Calculations on LiMgTi$_{2}$TaC$_{2}$O$_{3}$ (space group P2$_{1}$/m) with r2SCAN yield a bulk elastic modulus of 179 GPa.
Calculations on AgCuCdAlSe4 (space group I-4) with r²SCAN+rVV10 yield a bulk elastic modulus of 64 GPa.
With r²SCAN+rVV10, we obtain for Lu$_{2}$O$_{2}$Se (space group P$\bar{3}$m1) a bulk elastic modulus of 132 GPa.
Calculations on HfZr$_{2}$O$_{6}$ (space group Imma) with r2SCAN yield a bulk elastic modulus of 188 GPa.
Calculations on CdAs (space group Pbca) with r2SCAN yield a bulk elastic modulus of 59 GPa.
Calculations on Ca5Sm2Rh (space group C2/m) with PBEsol yield a bulk elastic modulus of 23 GPa.
With r2SCAN, we obtain for Ge$_{3}$SiO$_{8}$ (space group Immm) a bulk elastic modulus of 265 GPa.
With r2SCAN, we obtain for Tl2Pb2O3 (space group I213) a bulk elastic modulus of 4 GPa.
With r2SCAN, we obtain for Zr$_{2}$Ni (space group Fd$\bar{3}$m) a bulk elastic modulus of 105 GPa. Measurements on Zr2Ni (CuAl2 (C16) type, I4/mcm) find a bulk modulus of 119 GPa (extrapolated to 0 K).
Calculations on TiV$_{2}$O$_{7}$ (space group C2) with r²SCAN+U yield a bulk elastic modulus of 53 GPa.
Calculations on CaLaTiWO$_{6}$ (space group Pc) with r²SCAN+U yield a bulk elastic modulus of 186 GPa.
With r2SCAN, we obtain for FeNi8 (space group Cmmm) a bulk elastic modulus of 213 GPa.
Calculations on Li$_{2}$MgNb$_{4}$O$_{8}$ (space group P2/m) with r2SCAN yield a bulk elastic modulus of 170 GPa.
With r2SCAN, we obtain for Os4Ge3Si (space group R3) a bulk elastic modulus of 202 GPa.
Calculations on GaAlN2 (space group Pna21) with r²SCAN+rVV10 yield a bulk elastic modulus of 207 GPa.
Calculations on CaGd$_{2}$ThAs$_{4}$ (space group P2/m) with r²SCAN+rVV10 yield a bulk elastic modulus of 77 GPa.
With r2SCAN, we obtain for Cu$_{2}$SiSe$_{2}$S (space group Cmc2$_{1}$) a bulk elastic modulus of 77 GPa.
With r2SCAN, we obtain for Sc2MgB6 (space group Cmmm) a bulk elastic modulus of 182 GPa.
With r2SCAN, we obtain for Al$_{5}$Ge$_{3}$ (space group Cmcm) a bulk elastic modulus of 75 GPa.
Calculations on KNa2Pb3Mg3In3Se12 (space group P2/m) with r2SCAN yield a bulk elastic modulus of 51 GPa.
Calculations on AlBP$_{2}$ (space group I$\bar{4}$2d) with r2SCAN yield a bulk elastic modulus of 121 GPa.
With r2SCAN, we obtain for LiAl$_{3}$ (space group I4/mmm) a bulk elastic modulus of 68 GPa.
Calculations on Ge$_{9}$Si (space group I$\bar{4}$) with r2SCAN yield a bulk elastic modulus of 74 GPa.
Calculations on Cs$_{4}$CdZnSn$_{2}$ (space group P4$_{2}$/m) with r²SCAN+rVV10 yield a bulk elastic modulus of 12 GPa.
With r2SCAN, we obtain for NiBeAl$_{3}$ (space group Cmcm) a bulk elastic modulus of 122 GPa.
With r2SCAN, we obtain for YFe$_{3}$RhAs$_{12}$ (space group R$\bar{3}$) a bulk elastic modulus of 130 GPa.
With r²SCAN+U, we obtain for TlCuO (space group P2$_{1}$/m) a bulk elastic modulus of 22 GPa.
With r2SCAN, we obtain for MgZr$_{2}$B$_{4}$C (space group R$\bar{3}$m) a bulk elastic modulus of 190 GPa.
With r²SCAN+rVV10, we obtain for Th$_{4}$GeTeSe$_{2}$ (space group P4/mmm) a bulk elastic modulus of 100 GPa.
Calculations on Pb$_{4}$Sn$_{2}$Sb$_{2}$O$_{13}$ (space group C222$_{1}$) with r2SCAN yield a bulk elastic modulus of 143 GPa.
Calculations on BaNdMgTaO$_{6}$ (space group P2$_{1}$) with r2SCAN yield a bulk elastic modulus of 139 GPa.
Calculations on Ca5Al2P6 (space group Pbam) with r2SCAN yield a bulk elastic modulus of 63 GPa.